[GGA-PBEsol] monoclinic MgHgO2 in #15, (001) surface plane, film 10.7 angstroms in thickness: VBM depth below vacuum = 5.9 eV
[HSE] Ra2Si in Fm-3m, (110) surface, 11.4 Å film: VBM depth below vacuum = 2.5 eV